First-principles data

We ran transition-state theory on RPBE with rev-vdW-DF2's prefactor on a single Ge adatom on bare β-Mo2N(001) (remark: the same calculation in r2SCAN+rVV10 missed its lab check on barriers) and found that its k_hop per path along the easiest direction (T = 25 °C) is 7.3e-08 s⁻¹, its k_hop per path along the easiest direction (T = 100 °C) is 0.00069 s⁻¹, its k_hop per path along the easiest direction (T = 250 °C) is 24 s⁻¹ and its k_hop per path along the easiest direction (T = 400 °C) is 7700 s⁻¹.
When a single Cl adatom on monolayer MoTe2 is calculated with transition-state theory on HSE06//r²SCAN+rVV10 with r²SCAN+rVV10's prefactor (remark: the same calculation in r2SCAN+rVV10 missed its lab check on barriers), the k_hop per path along the easiest direction (T = 25 °C) is 5.9e+08 s⁻¹, the k_hop per path along the easiest direction (T = 100 °C) is 3e+09 s⁻¹, the k_hop per path along the easiest direction (T = 250 °C) is 1.9e+10 s⁻¹ and the k_hop per path along the easiest direction (T = 400 °C) is 5.4e+10 s⁻¹.
When one Co adatom on 0.25 ML C/Cu(100) is calculated with transition-state theory on r²SCAN+rVV10 (remark: not checked against measurements; the added element's arrangement is assumed), the k_hop per path along the easiest direction (T = 25 °C) is 3.4e+08 s⁻¹, the k_hop per path along the easiest direction (T = 100 °C) is 2.3e+09 s⁻¹, the k_hop per path along the easiest direction (T = 250 °C) is 2e+10 s⁻¹ and the k_hop per path along the easiest direction (T = 400 °C) is 6.5e+10 s⁻¹.
When a single N atom adsorbed on W(211) is calculated with transition-state theory on PBEsol (remark: the same calculation in r2SCAN+rVV10 missed its lab check on barriers), the k_hop per path along the easiest direction (T = 25 °C) is 0.12 s⁻¹, the k_hop per path along the easiest direction (T = 100 °C) is 75 s⁻¹, the k_hop per path along the easiest direction (T = 250 °C) is 120000 s⁻¹ and the k_hop per path along the easiest direction (T = 400 °C) is 6.9e+06 s⁻¹.
We ran transition-state theory on r²SCAN+rVV10 on a single Bi atom adsorbed on Al(111) (remark: this method missed its lab check on barriers) and found that its k_hop per path along the easiest direction (T = 25 °C) is 1.6e+09 s⁻¹, its k_hop per path along the easiest direction (T = 100 °C) is 6.1e+09 s⁻¹, its k_hop per path along the easiest direction (T = 250 °C) is 2.9e+10 s⁻¹ and its k_hop per path along the easiest direction (T = 400 °C) is 6.9e+10 s⁻¹.
When a single Fe adatom on Pd(111) is calculated with transition-state theory on RPBE with PBEsol's prefactor (remark: the same calculation in r2SCAN+rVV10 missed its lab check on barriers; the slab's magnetism may be an artefact), the k_hop per path along the easiest direction (T = 25 °C) is 1.7e+10 s⁻¹ and the k_hop per path along the easiest direction (T = 100 °C) is 5e+10 s⁻¹.
When a single Pb atom adsorbed on Pt(111) is calculated with transition-state theory on PBEsol with r²SCAN+rVV10's prefactor (remark: the same calculation in r2SCAN+rVV10 missed its lab check on barriers; only a scale, as the barrier is under 3 kT), the k_hop per path along the easiest direction (T = 250 °C) is 5.9e+10 s⁻¹ and the k_hop per path along the easiest direction (T = 400 °C) is 1.1e+11 s⁻¹.
When a single Co adatom on Ru(0001), with a full layer of H in fcc hollows is calculated with transition-state theory on rev-vdW-DF2 with r²SCAN+rVV10's prefactor (remark: the same calculation in r2SCAN+rVV10 missed its lab check on barriers), the k_hop per path along the easiest direction (T = 25 °C) is 650000 s⁻¹, the k_hop per path along the easiest direction (T = 100 °C) is 1.5e+07 s⁻¹, the k_hop per path along the easiest direction (T = 250 °C) is 5.3e+08 s⁻¹ and the k_hop per path along the easiest direction (T = 400 °C) is 3.9e+09 s⁻¹.